Calculated properties

[r2SCAN with HSE06 band edges] HfZrO4 (space group P2_1, No. 4), zinc substituting for zirconium (ZnZr), an ordered alloy, with the pure elements as reservoirs (remark: not checked against measurements): defect formation energy E^f for a mid-gap Fermi level = 7.12 eV, preferred defect charge q with the electron chemical potential at mid-gap = -2 e
[r2SCAN+rVV10 on rescaled r2SCAN geometries] MoN (space group Pnma, No. 62), oxygen interstitial defect (O_i), O takes a site of N and pushes that atom out, under 1 bar of O2, if no compound forms (remark: not checked against measurements; the defect's cell may have distorted, which slightly raises its energy; the lowest interstitial has a host atom off its site, which may take a high barrier to reach; in the undisturbed crystal it would dissolve less, bind to vacancies much more strongly and perhaps move faster): log₁₀ ceq (dissolved O atoms per host atom, T = 100 °C) = -15.9, log₁₀ ceq (dissolved O atoms per host atom, T = 400 °C) = -10.8, log₁₀ ceq (dissolved O atoms per host atom, T = 800 °C) = -8.4